DFT (r2SCAN) gives MgB2O4 [Pbcn] an enthalpy of formation of -2.69 eV atom⁻¹.
DFT (r2SCAN) predicts that N in an interstitial position (N_i) in Ni2GeSi [P21/m, monoclinic] (remark: sensitive to the k-mesh) has a binding energy of an extra nitrogen atom to the host lattice of -1.69 eV.